According to DFT-PBEsol, the band of the antisymmetric N-C stretch of CH3 bonded to N (mixed with the rock of CH3 bonded to N; the higher in wavenumber of 2 such; one mode per cell) at the reacting site after the step SiMe3* → SiMe2* + Me* (earlier: SiMe3(NMe2) dissociates at its bond to NMe2) on bare iridium (111) substrate (1.0 nm² cell) (remark: not checked against measurements; the product may have lower forms) has an infrared intensity (per cell, field normal to the surface) of 0.0 km/mol.